## Ni3SeO5 (space group R3)
HSE06 results
remark: doubtful: it includes the strain energy of another functional's geometry
energy relative to the composition-weighted average of NiO2 and NiSe2 in their P-3m1 forms: -20.50 meV atom⁻¹

## Ni3Se5O (space group R3)
rVV10 results
remark: doubtful: the cell and its end members may not have kept one structure
energy relative to the composition-weighted average of NiO2 and NiSe2 in their P-3m1 forms: 69.11 meV atom⁻¹